Computed values

| crystal | space group | system | theory | remark | result | measured |
|---|---|---|---|---|---|---|
| dicobalt boride (Co2B) | I4/mcm | - | GGA-PBE | - | a-axis lattice constant 4.960 angstrom; c 4.266 angstrom | a = 5.016, c = 4.22 Å (CuAl2 type, X-ray powder diffraction) |
| Ge2SiN4 | I-42d | neutral Ge-on-Si antisite, 28-atom cell, from the pure elements | PET-OMat-S (machine-learned potential) | - | E_form 2.50 eV | - |
| cadmium dichloride (CdCl2) | - | neutral Cl-site vacancy in a sheet, 36-atom cell | WC | doubtful: a missing or small moment may come from starting with too little spin, or none | cell spin magnetic moment 0.000 μ_B; largest local spin magnetic moment μ_spin 0.000 μ_B | - |
| MnP-type NiSi | Pnma | (001) surface, 11.2 Å film | GGA-PBE | - | avg. NN distance rNN 2.283 angstrom; extent of the slab's atomic coordinates along the surface normal 9.784 angstrom; minimum interatomic distance 2.254 angstrom | - |
| ordered Hf0.5Zr0.5Se2 | P2_1/m | 2D slab, 2 layers | PBE+D3(BJ) | - | calculated Eg 0.31 eV | - |
| O'3-NaNiO2 | C2/m | (100) surface, 5.0 Å film | optB88-vdW | - | magnetic moment per atom 0.25 μB per atom | - |
| CGe4Si5 | R3m | Bi substitutional on Si (site 2 of 5), 1 in 15 | r²SCAN | doubtful: it includes the strain energy of another functional's geometry | ΔE_sub 1.66 eV | - |
| SrZrO2 | R3m | (11-20) surface, 7.3 Å film | GGA-PBEsol | - | surface energy σ 0.49 J/m² | - |